Relaxed structures from a DFT study of the gas-phase protolysis TiF2I2 + HF → TiF3I + HI

They can include metastable forms and fragments. Learned potentials proposed many of the starting structures.

A free molecule (2 F, 2 I and 1 Ti atoms, singlet), relaxed in ωB97X-D3(BJ):
5
pbc="F F F"
Ti 0.072 -0.138 0.105
F 1.084 0.084 1.497
F -0.18 -1.833 -0.168
I -2.137 0.995 0.474
I 1.161 0.892 -1.908
